Computed values

Crystal	Symmetry	Case	Method	Remark	Defect formation energy [eV]
LiInRh4O8	F-43m	neutral O vacancy (next to 1 In and 3 Rh), 28-atom cell, from the pure elements	SevenNet-0 (machine-learned potential)	-	2.86
orthorhombic TaNb2WS8	#44	neutral niobium vacancy (V_{Nb}), pure-element reservoirs, 24-atom supercell	r2SCAN+D3(BJ)-ATM	-	6.08
AgCrTiS4	I212121	neutral Ag-on-Cr antisite, 28-atom cell, from the pure elements	r2SCAN	-	3.40
trigonal NaSrLaBr6	#143	neutral interstitial hydrogen (H_{i}), pure-element reservoirs, 27-atom supercell	HSE06	-	2.36
monoclinic Zn7Al	#12	neutral zinc vacancy (V_{Zn}) (next to 12 Zn), aluminum-rich, 32 atoms/cell	HSE06	doubtful: it includes the strain energy of another functional's geometry	0.22
Pd3Au	I4/mmm	neutral Au-on-Pd antisite (site 2 of 2), 32-atom cell, Au-rich	PET-MAD-S 1.6 (machine-learned potential)	-	-0.15
tetragonal Nb14WZn	#123	neutral antisite zinc on the niobium sublattice (Zn_{Nb}) (site 2 of 5), pure-element reservoirs, 32-atom supercell	PBEsol	-	-0.07
rhombohedral LiAlPb2O6	#146	neutral native oxygen interstitial (O_{i}), pure-element reservoirs, 40-atom supercell	r2SCAN	-	1.80